Calculated properties

ordered HfSe1.5S0.5, two-dimensional crystal by PBEsol -> lattice constant a 3.685 Å, lattice constant b 6.366 Å, mean distance to the nearest neighbour 2.592 Å, height between the outermost atoms 3.188 Å, shortest distance from Se to its first shell of neighbours 2.652 Å, longest distance from Se to its first shell of neighbours 2.669 Å